First-principles data

1. B2 AlRu, ε_biax = +2.4% in the (001) plane, all other strains zero: DFT-PBE density of states within about 0.2 eV of the Fermi level 0.862 states/eV per atom, mean Fermi velocity 5.191 10⁵ m/s, energy relative to the unstrained cell 21.12 meV/atom, mean in-plane stress, positive in tension 9.664 GPa
2. trigonal Al2InSrAs (space group P3m1, #156): DFT-PBEsol density of states within about 0.2 eV of the Fermi level 0.401 states/eV per atom
3. tetragonal ordered Ta0.5Nb0.5Co3 (space group P4/mmm, #123), +1.5% uniaxial strain parallel to [001]: WC density of states within about 0.2 eV of the Fermi level 0.967 states/eV per atom
4. cubic OsMgSr2O6 (space group Fm-3m, #225): DFT-PBEsol density of states within about 0.2 eV of the Fermi level 0.428 states/eV per atom, spin polarisation near the Fermi level 46.94 %, largest spin moment on one atom 1.104 μB
5. Sr2HfRuO6 (space group I4/m): DFT-r2SCAN density of states within about 0.2 eV of the Fermi level 0.286 states/eV per atom, spin polarisation near the Fermi level -100 %, largest spin moment on one atom 1.450 μB
6. monoclinic MoV2HfN4 (space group P2/m, #10), ε_biax = -2.4% in the (001) plane, all other strains zero: DFT (LDA) density of states within about 0.2 eV of the Fermi level 0.347 states/eV per atom
7. tetragonal PtBaSi3 (space group I4mm, #107), -1.5% uniaxial strain parallel to [001]: PW91 density of states within about 0.2 eV of the Fermi level 0.347 states/eV per atom
8. trigonal SnPtSSe3 (space group P3m1, #156): PBE+D3(BJ) (remark: doubtful) density of states within about 0.2 eV of the Fermi level 0.087 states/eV per atom
9. hexagonal SbNbS4 (space group P-6m2, #187), ε_biax = +2% in the (0001) plane, all other strains zero: DFT (LDA) density of states within about 0.2 eV of the Fermi level 0.684 states/eV per atom, energy relative to the unstrained cell 9.019 meV/atom, mean in-plane stress, positive in tension 3.710 GPa
10. rhombohedral WTaC2 (space group R-3m, #166), (10-10)-plane biaxial strain: -3%: DFT-PBE density of states within about 0.2 eV of the Fermi level 0.387 states/eV per atom, mean Fermi velocity 7.121 10⁵ m/s, energy relative to the unstrained cell 41.29 meV/atom, mean in-plane stress, positive in tension -20.64 GPa
11. orthorhombic Ru2CaSrO6 (space group Imm2, #44), -0.75% uniaxial strain parallel to [100]: DFT-r2SCAN density of states within about 0.2 eV of the Fermi level 0.283 states/eV per atom, spin polarisation near the Fermi level -99.86 %, largest spin moment on one atom 1.437 μB, energy relative to the unstrained cell 0.494 meV/atom, uniaxial stress, positive in tension -1.543 GPa
12. rock-salt TiN: PW91 density of states within about 0.2 eV of the Fermi level 0.425 states/eV per atom, mean Fermi velocity 7.007 10⁵ m/s